When charge-compensated Cd-doped tetragonal Hf<sub>0.5</sub>Zr<sub>0.5</sub>O<sub>2</sub> (P42/nmc) with Cd on 9.38% of cation sites and vacancies on 4.69% of O sites (unstressed, disorder represented by a single Zr<sub>15</sub>Hf<sub>14</sub>Cd<sub>3</sub>O<sub>61</sub> quasirandom cell) is calculated with r2SCAN+rVV10 (remark: the tetragonal cell is distorted, and is tetragonal only on average), the effective coordination number of O is 3.5 and the average bond distance of O to its bonded neighbors is 2.153 angstrom.